We ran PET-OMAD-S (machine-learned potential) on In3Se (R-3m) and found that its mean atomic volume is 26.0 Å3/atom.